{"formula": "cubic AuCr4S8", "sg": "F-43m", "xc": "r2SCAN+SOC", "spin magnetisation [T]": 0.46}
{"formula": "(NH4)2V3O8", "sg": "P4bm", "xc": "r2SCAN+SOC", "spin magnetisation [T]": 0.05}